1. BaYFe2O5 [P4/mmm, tetragonal]: r²SCAN+U calculated least direct gap 1.03 eV
2. Mn3FeO8 [R-3m, rhombohedral]: r²SCAN+U+rVV10 calculated least direct gap 1.88 eV
3. InAlS2 [C2/m, monoclinic]: r²SCAN+rVV10 calculated least direct gap 1.27 eV
4. C10H8CdCl2N2 [Pban, orthorhombic]: r²SCAN+rVV10 calculated least direct gap 3.24 eV
5. Ag6BiF12 [P-1, triclinic]: DFT-r2SCAN calculated least direct gap 0.28 eV, calculated band gap with spin-orbit coupling 0.25 eV
6. Rb2PuI6 [P-1, triclinic]: r²SCAN+rVV10 calculated least direct gap 0.74 eV, calculated band gap with spin-orbit coupling 0.66 eV
7. Tl3IrF7 [Cm, monoclinic]: r²SCAN+rVV10 calculated least direct gap 0.35 eV
8. Sn3(P2O7)2 [P-1, triclinic]: r²SCAN+rVV10 calculated least direct gap 3.96 eV, calculated band gap with spin-orbit coupling 3.79 eV
9. CsY(SeO4)2 [P-3m1, trigonal]: DFT-r2SCAN calculated least direct gap 4.95 eV
10. Sr2MgTeO6 [C2/m, monoclinic]: DFT-r2SCAN calculated least direct gap 3.53 eV, calculated band gap with spin-orbit coupling 3.54 eV
11. LaZnPO [P4/nmm, tetragonal]: DFT-r2SCAN calculated least direct gap 0.91 eV [expt.: band gap = 1.5 eV (approximate)]
12. MgGeAs2 [I-42d, tetragonal]: DFT-r2SCAN calculated least direct gap 1.22 eV
13. U2O3Br4 [C2/m, monoclinic]: r²SCAN+rVV10 calculated least direct gap 1.33 eV, calculated band gap with spin-orbit coupling 1.02 eV
14. SrBi2Ta2O9 [I4/mmm, tetragonal]: DFT-r2SCAN calculated least direct gap 3.18 eV, calculated band gap with spin-orbit coupling 2.27 eV [expt.: SrBi2Ta2O9 (Cmc21): band gap = 3.94 eV (photoconductivity)]
15. Sb8Se3S9 [P-1, triclinic]: r²SCAN+rVV10 calculated least direct gap 1.43 eV, calculated band gap with spin-orbit coupling 1.27 eV
16. Ca3In2As4 [Pnnm, orthorhombic]: r²SCAN+rVV10 calculated least direct gap 0.66 eV